Crystal  Space group  Case  Theory  Remark  Result
(101) IrLaNdO6Rh surface  P21  -  r2SCAN meta-GGA  -  surface energy 1.6 J/m²
AsCdIZn  Pna21  -  r2SCAN+rVV10  -  computed smallest valence-to-conduction band separation at the same k-point 1.47 eV
(321) Hg4Sn23 surface  I-43m  -  r2SCAN+rVV10  perhaps lowered by a distortion  surface energy 0.7 J/m²
As2SiSn  P3m1  -  r2SCAN+rVV10  -  modulus of elasticity in shear 20 GPa; Young's modulus 48 GPa
Al4GaN5  P3m1  temperature: 300, grain: 20  Boltzmann equation in r2SCAN  -  κl,avg (300 K, phonon BTE, r2SCAN) 144.37 W/(m K); lattice thermal conductivity along the least conductive direction at 300 K (BTE, r2SCAN) 58.02 W/(m K); ratio of maximum to minimum directional lattice thermal conductivity at 300 K from the Boltzmann transport equation with the r2SCAN functional 3.23; mean relative phonon linewidth at 300 K (BTE, r2SCAN) 0.21 %; coherence fraction κC/(κP + κC) at 300 K from r2SCAN BTE calculations 0.16 %; direction-averaged κL (r2SCAN, 300 K, 20 nm grains) 20.9 W/(m K)
GeI2Sb2  R-3m  -  HSE06+D3  -  net magnetic moment μ 0.0 Bohr magnetons per atom
CoNi4  I4/m  -  r2SCAN meta-GGA  -  net magnetic moment μ 1.0 Bohr magnetons per atom
CdZn2WN4  Pmn21  -  HSE06 hybrid DFT  -  computed Eg 3.1 eV
(103) Al2Pd2Sr surface  I4/mmm  -  DFT (PBEsol)  -  E_vac − EF 3.7 eV
Al2CoSc  Cmcm  spin-orbit: if heavy  r2SCAN meta-GGA  -  electrical resistivity due to phonon scattering at 300 K in the direction of highest conductivity (r²SCAN plus any spin-orbit coupling correction) 22.31 uOhm cm; maximum-to-minimum directional resistivity ratio from r2SCAN with any spin-orbit coupling correction 1.70; phonon contribution to the resistivity at 77 K from Ziman's formula with the r2SCAN functional and any spin-orbit coupling (SOC) correction 3.13 uOhm cm; (1/ρ)(dρ/dT) of the phonon-limited resistivity at 300 K in r2SCAN with any SOC correction 0.384 % per K; Drude transport lifetime τtr at T = 300 K 11.1 fs; r2SCAN plasma frequency 4.06 eV
Cu12O16Ti5  I23  -  r2SCAN with independent particles and HSE06's gap, where absorption reaches 1 per μm  by direct transitions alone, 0.22 eV above the indirect gap  absorption onset (α = 1 μm⁻¹) 3.57 eV
cubic perovskite PbMoO3  Pm-3m  -  r2SCAN meta-GGA  -  incompressibility 195 GPa
AgAl2LiTe4  I-4  -  r2SCAN+rVV10  -  incompressibility 40 GPa
AsCa2CuP2Zn2  P63mc  -  HSE06 hybrid DFT  -  computed smallest valence-to-conduction band separation at the same k-point 1.27 eV
BiCsMn  P4/nmm  temperature: 300, mass of: Mn, mass: 130.0  Boltzmann equation in r2SCAN+rVV10, with Mn's mass set to 130  without scattering by spins  κl,avg (300 K, BTE, r2SCAN, mass of one element modified) 1.90 W/(m K); lattice thermal conductivity along the most conductive direction at 300 K (BTE, r2SCAN, atomic mass of one element changed) 2.50 W/(m K); smallest principal component of the lattice thermal conductivity tensor at 300 K from the Boltzmann transport equation with r²SCAN and a modified mass for one element 0.71 W/(m K); κL,max/κL,min at 300 K (r²SCAN, BTE, mass of one element modified) 3.53; isotopically pure average lattice thermal conductivity at 300 K (r2SCAN, BTE, one element's mass changed) 1.90 W/(m K); a-axis lattice thermal conductivity κ_lat at 300 K with mass substitution on one element (r2SCAN, phonon BTE) 2.50 W/(m K)
Ga6ON5  P3m1  (10-11) surface  r2SCAN meta-GGA  -  surface energy 1.7 J/m²
Ga2Ir3S2  R-3m  -  r2SCAN+rVV10  -  incompressibility 155 GPa
CGeV2 MAX phase  -  -  r2SCAN meta-GGA  -  root-mean-square Fermi speed ⟨v_F²⟩^(1/2) 3.54 10⁵ m/s
BeK2Na2P2  R-3m  -  r2SCAN meta-GGA  -  computed Eg 1.4 eV
In4MgRh  Pmma  -  r2SCAN meta-GGA  -  enthalpy of formation -0.3 eV per atom
O6PbSr2Ti  P21/c  -  r2SCAN meta-GGA  -  incompressibility 154 GPa
fluorite-type CoSi2  Fm-3m  gap: HSE06  an index that was given by hand  with an index that was given by hand  best focus (BF) difference between two pitches on the photomask 6.5 nm; film thickness required to reach an optical density of 3 at 193 nm 51 nm; dense L/S contrast of the mask 98.5 %; n (film, λ = 193 nm) 2.77; 193 nm k value of the film 2.00
AgBe3AlTe5  C2221  temperature: 300  Boltzmann equation in PET-MAD, on a structure that the potential relaxed and DFT didn't  -  off-diagonal fraction κOD/κL at 300 K (phonon Boltzmann transport, MLFF) 3.86 %; fractional four-phonon scattering rate Γ4/Γ_tot of heat-carrying phonons at 300 K from the Boltzmann transport equation (BTE) using an ML interatomic potential 16.8 %; phonon MFP at 50% of cumulative κL at 300 K from the Boltzmann transport equation with an MLIP 27.7 nm; a-axis lattice thermal conductivity at 300 K (BTE, machine-learned potential) 3.93 W/(m K); κ_lat along the b axis at 300 K from the phonon Boltzmann equation with a machine-learned potential 3.02 W/(m K); κL,c(300 K) from MLIP + phonon BTE 3.98 W/(m K)
V6B14O25NI  R3  -  r2SCAN+U  -  crystallographic density Dx 3.61 g/cm³; energy relative to the most stable decomposition products 55 meV/atom